| compound | symmetry | case | method | ¹⁷O HFC principal value A_ii (lowest in magnitude) [MHz] | intermediate-magnitude principal value of the ¹⁷O hyperfine tensor [MHz] | ¹⁷O principal hyperfine coupling constant (largest in magnitude) [MHz] | core spin-polarisation contribution to A_iso(¹⁷O) [MHz] |
|---|---|---|---|---|---|---|---|
| α-quartz SiO2 | No. 154 | Cu-for-Si substitution, charge -2, spin 1/2, about C2 symmetry, nucleus: O with 1 Si at 1.56 Å and 1 Cu at 1.92 Å, 1.92 Å from the atom with the most spin, mean of 2 alike | HSE06 hybrid DFT | -20.0 | -20.7 | -40.9 | 4.65 |